Computed values

Crystal, Symmetry, Case, Method, Remark, Result
Bi6 Se1 Te5, P3m1, +1% uniaxial strain along [1-100], GFN1-xTB (tight binding), -, "energy difference ΔE with respect to the unstrained lattice 0.329 meV atom⁻¹; σ (uniaxial, tension positive) 0.334 GPa"
SrPtSb, P-6m2, +1.5% biaxial strain in the (0001) plane, PET-OMat-S (machine-learned potential), -, energy difference ΔE with respect to the unstrained lattice 5.925 meV atom⁻¹; average in-plane stress (tensile positive) 2.383 GPa
Cd3 S5 Zn2, R3m, +1% uniaxial strain along [11-20], PET-OMat-S (machine-learned potential), -, "energy difference ΔE with respect to the unstrained lattice 0.422 meV atom⁻¹; σ (uniaxial, tension positive) 0.574 GPa"
Na3LiS4, P3m1, "+2% biaxial strain in the (0001) plane, other dimensions held", PBEsol+D3(BJ), -, energy difference ΔE with respect to the unstrained lattice 4.443 meV atom⁻¹; average in-plane stress (tensile positive) 1.700 GPa
Ge2 Si1, P3m1, -0.75% uniaxial strain along [11-20], GGA-PBEsol, -, "energy difference ΔE with respect to the unstrained lattice 0.554 meV atom⁻¹; σ (uniaxial, tension positive) -1.047 GPa"
ZrSnSe4, P-3m1, +2% biaxial strain in the (0001) plane, PBE+D3(BJ), -, energy difference ΔE with respect to the unstrained lattice 7.305 meV atom⁻¹; average in-plane stress (tensile positive) 2.403 GPa
NaAg3Li4S4, P-43m, -1% biaxial strain in the (001) plane, CHGNet 0.3.0 (machine-learned potential), -, energy difference ΔE with respect to the unstrained lattice 0.429 meV atom⁻¹; average in-plane stress (tensile positive) -0.311 GPa
Cd1 Ni1 Pt2, C2/m, +0.5% biaxial strain in the (010) plane, MACE-MPA-0 (machine-learned potential), -, energy difference ΔE with respect to the unstrained lattice 0.598 meV atom⁻¹; average in-plane stress (tensile positive) 1.242 GPa
GeSiO4, Cmmm, +2.4% uniaxial strain along [001], GGA-PBEsol, -, "energy difference ΔE with respect to the unstrained lattice 7.141 meV atom⁻¹; σ (uniaxial, tension positive) 11.09 GPa"
VCr2AlO6, R3, -1% biaxial strain in the (0001) plane, SevenNet-0+D3(BJ) (machine-learned potential), not the ground state, energy difference ΔE with respect to the unstrained lattice 1.766 meV atom⁻¹; average in-plane stress (tensile positive) -2.909 GPa
Se4 Sn1 Ta1, P2/m, +4.5% uniaxial strain along [001], DFT-LDA, doubtful: it includes the strain energy of another functional's geometry, energy difference ΔE with respect to the unstrained lattice 15.87 meV atom⁻¹
Sr3HfZr2O9, P4/mmm, -1% uniaxial strain along [001], GGA-PBEsol, -, "energy difference ΔE with respect to the unstrained lattice 1.568 meV atom⁻¹; σ (uniaxial, tension positive) -3.443 GPa"
Cd1 Hg3 Mg2 O6, R3, +2% biaxial strain in the (0001) plane, GGA-PBEsol, -, energy difference ΔE with respect to the unstrained lattice 3.504 meV atom⁻¹; average in-plane stress (tensile positive) 1.823 GPa
O2 Pb1 Sn1, -, "two-dimensional crystal, +4% biaxial strain in its plane", PET-MAD-S 1.6 (machine-learned potential), -, energy difference ΔE with respect to the unstrained lattice 26.08 meV atom⁻¹; average in-plane stress (tensile positive) 2.539 N/m
Ga4 S3 Se1, P3m1, -1.6% biaxial strain in the (0001) plane, DFT-LDA, -, energy difference ΔE with respect to the unstrained lattice 5.405 meV atom⁻¹; average in-plane stress (tensile positive) -2.406 GPa
As1 In5 P4, I-4m2, +0.75% biaxial strain in the (001) plane, PET-MAD-S 1.6+D3(BJ) (machine-learned potential), -, energy difference ΔE with respect to the unstrained lattice 0.697 meV atom⁻¹; average in-plane stress (tensile positive) 0.570 GPa